- hexagonal BaPd3Au2 [P6/mmm]: GGA-PBEsol calculated electronic band gap 0.00 eV